With DFT-r2SCAN, we obtain for a (001)-oriented La2Mn2O3Se2 surface (space group I4/mmm) a surface energy of 0.87 J/m2.
With ensemble Monte Carlo (on r2SCAN's valleys corrected by HSE06), we obtain for β-NaFeO2-type lithium thiogallate a mean velocity of electrons over their first 50 nm at 100 kV/cm of 0.97 10⁷ cm/s and a drift velocity of electrons at 100 kV/cm of 1.01 10⁷ cm/s.
With Boltzmann equation in r2SCAN, with La's mass set to 87.6, we obtain for La2Sc2Ga2O (space group I4/mmm) (temperature: 300, mass of: La, mass: 87.6) (remark: without scattering by electrons; metallic, and in good metals electrons carry most of the heat; the lattice part leaves out scattering by electrons, so may be too high) a mean lattice thermal conductivity at 300 K by the Boltzmann equation in r2SCAN, with one element's mass changed of 8.04 W/(m K), a lattice thermal conductivity in its best direction at 300 K by the Boltzmann equation in r2SCAN, with one element's mass changed of 10.58 W/(m K), a lattice thermal conductivity in its worst direction at 300 K by the Boltzmann equation in r2SCAN, with one element's mass changed of 2.96 W/(m K), a ratio of the best direction's lattice thermal conductivity to the worst's at 300 K by the Boltzmann equation in r2SCAN, with one element's mass changed of 3.57, a mean lattice thermal conductivity with one isotope of each element at 300 K by the Boltzmann equation in r2SCAN, with one element's mass changed of 8.12 W/(m K) and a lattice thermal conductivity along a at 300 K by the Boltzmann equation in r2SCAN, with one element's mass changed of 10.58 W/(m K).
With r2SCAN, static, by perturbation theory, we obtain for ferroelectric lithium niobate a powder's static d of 13.49 pm/V and a largest static d for like polarisations of 23.42 pm/V.
Calculations on the (310) surface of Cd3Te2S (space group Cmc21) with r2SCAN+rVV10 yield a surface energy of 0.38 J/m2.
Calculations on stannite Cu2ZnSiTe4 (space group I-42m) with DD-r2SCANH with spin-orbit coupling yield an excess of the least direct gap over the band gap by DD-r2SCANH of 0.11 eV.
With DFT-PBEsol, we obtain for a (0001)-oriented C40 chromium disilicide surface (no spin) a surface energy of 2.16 J/m2.
Calculations on K2ZnTe2 (space group Ibam) with r2SCAN+rVV10, harmonic yield a lowest phonon among the waves that double the cell (negative if imaginary) by r2SCAN of 17 cm⁻¹, a highest phonon at Γ without the LO shift by r2SCAN of 190 cm⁻¹, a lowest optical phonon at Γ (negative if imaginary) by r2SCAN of 50 cm⁻¹, a mean phonon frequency by r2SCAN of 103 cm⁻¹, a zero-point energy by r2SCAN of 19.1 meV per atom and a ratio of the lowest phonon gap's upper edge to its lower (1 if there is no gap) by r2SCAN of 1.
With DFT-HSE06, we obtain for lanthanum diarsenide (space group P2_1/c) a computed least direct gap of 1.23 eV, a computed band gap with spin-orbit coupling of 0.41 eV, a density of 6.37 g/cm³ and an energy above competing phases of -14 meV/atom. When LaAs2 (high-temperature LaAs2 type (above 750 C), C2/c) is measured, the density is 6.389 g/cm³ (B2/b setting, gamma = 135.16 deg, X-ray diffraction).
Calculations on CsGa7 (space group R-3m) with DFT-r2SCAN yield a computed band gap of 0.00 eV.
With DFT-r2SCAN, we obtain for Sr4FeO6 (space group R-3c) a density of 5.22 g/cm³ and a cohesive energy of 5.22 eV/atom.
With DFT-r2SCAN, we obtain for the (11-22) surface of Ti5Ga3O (space group P63/mcm) a surface energy of 1.81 J/m2.
Calculations on La3ZnSi3 (space group Cmcm) with DFT-r2SCAN yield a bulk modulus of 64 GPa.
Calculations on LuAl3C3 (space group Pbca) with DFT-r2SCAN yield a formation energy of -0.47 eV/atom.
With DFT-r2SCAN, we obtain for YRuO4 (space group P2_1/c) a computed band gap of 0.80 eV.
Calculations on Sc5Re2C7 (space group Cmmm) with the Boltzmann equation for a metal (r2SCAN, scaled by Ziman's formula, with PBEsol's spin-orbit correction) yield a phonon-limited resistivity at 77 K by Ziman's formula in r2SCAN, with any correction for spin-orbit coupling of 2.07 μΩ cm.